Calculated properties

crystal, case, method, remark, result
N(CH3)3(ads) → CH3N(CH2)CH3(ads) + H(ads) on the W(110) surface, -, RPBE//rev-vdW-DF2, -, activation barrier from the adsorbed reactant 0.70 eV; energy of the transition state relative to the gas-phase reactant 0.52 eV
reaction Ru(C2H5)Cp(CO)2* → Ru(C2H5)Cp(CO)* + CO* on Ru(0001) precovered with 3.8 NH per nm², slab cell with a surface area of 1.59 nm², RPBE//rev-vdW-DF2, "the reactant is unbound in this method, so this means little", activation barrier from the adsorbed reactant 0.32 eV